At the r²SCAN+rVV10 level, the band of the bend of SiH bonded to three Si (mixed with the bend of SiH bonded to Ge and two Si; 2 modes per cell) at the reacting site after the step SiH2Cl2(g) → SiHCl2* + H* (at two bonded surface atoms (bare Ge and bare Ge)) on otherwise H-terminated Si(110) (1.3 nm² per periodic cell) (remark: not checked against measurements; this method's intensities are noisy on Si and Ge, and weak ones by twofold or more; the product may have lower forms) shows an IR intensity per cell with the field normal to the surface of 0.8 km/mol.